Calculated properties

crystal & symmetry & functional & calculated band gap [eV] \\
\hline
CuScOS & P2221 & hybrid DFT (HSE06) & 2.55 \\
Au6InAl & C2/m & hybrid DFT (HSE06) & 0.00 \\
CoTeSe2 & P21/m & hybrid DFT (HSE06) & 0.00 \\
ReH2Br6 & P21/c & r²SCAN+rVV10 & 1.50 \\